Calculated properties

Crystal  Theory  Shortest nearest-neighbour distance across the interface [Å]  Interfacial dipole [eV]
P42/mnm IrO2(101) on R-3m B6O(10-11)  r²SCAN+rVV10  1.45  -0.479